First-principles data

Within PBEsol on rescaled r²SCAN geometries, O bound to the B vacancy in tantalum diboride (space group P6/mmm, no. 191) (remark: not checked against measurements; the real crystal is probably full of vacancies, unlike this ideal one) is found to have a base-10 logarithm of the number of vacancies per host atom needed to bind half of the oxygen atoms at 100 °C of -10.4, a base-10 logarithm of the number of vacancies per host atom needed to bind half of the oxygen atoms at 400 °C of -6.1 and a base-10 logarithm of the number of vacancies per host atom needed to bind half of the oxygen atoms at 800 °C of -4.1. O bound to the Ti vacancy in titanium carbosilicide (space group P63/mmc, no. 194) (the lowest of the inequivalent Ti sites) was studied in r²SCAN (remark: not checked against measurements; the lowest interstitial has a host atom off its site, which may take a high barrier to reach; the lone vacancy reconstructs, with one Si atom moved from its own site to a site of Ti), where its base-10 logarithm of the number of vacancies per host atom needed to bind half of the oxygen atoms at 100 °C equals -18.6, its base-10 logarithm of the number of vacancies per host atom needed to bind half of the oxygen atoms at 400 °C equals -10.3 and its base-10 logarithm of the number of vacancies per host atom needed to bind half of the oxygen atoms at 800 °C equals -6.4. O trapped at a vacancy of C in W2C (space group P-31m) (the lowest of the inequivalent C sites) was studied in PBEsol on rescaled r²SCAN geometries (remark: not checked against measurements; includes the vacancy's move to another kind of site), where its base-10 logarithm of the number of vacancies per host atom needed to bind half of the oxygen atoms at 100 °C equals -11.5, its base-10 logarithm of the number of vacancies per host atom needed to bind half of the oxygen atoms at 400 °C equals -6.6 and its base-10 logarithm of the number of vacancies per host atom needed to bind half of the oxygen atoms at 800 °C equals -4.3.